Calculated properties

- BAs (boron monoarsenide) (space group F-43m, No. 216), uniaxial tension along [111] superimposed on a constant hydrostatic tensile stress of 2 GPa, other stress components relaxed, stress and strain relative to the hydrostatic state: r2SCAN meta-GGA enthalpy change ΔH at a tensile strain of 14.1% 203.1 meV per atom, enthalpy change ΔH at a tensile strain of 15% 223.6 meV per atom, enthalpy change ΔH at a tensile strain of 16.2% 250.8 meV per atom, enthalpy change ΔH at a tensile strain of 17.5% 276.5 meV per atom
- InAs (space group F-43m), under a constant hydrostatic pressure of 8 GPa, in tension along [111], other stresses relaxed, stress and strain counted from the hydrostatic state: r2SCAN meta-GGA enthalpy change ΔH at a tensile strain of 1% 0.8 meV per atom, enthalpy change ΔH at a tensile strain of 2.5% 5.2 meV per atom, enthalpy change ΔH at a tensile strain of 5% 20.9 meV per atom, enthalpy change ΔH at a tensile strain of 7.5% 47.0 meV per atom, enthalpy change ΔH at a tensile strain of 10% 83.2 meV per atom, enthalpy change ΔH at a tensile strain of 12.5% 128.9 meV per atom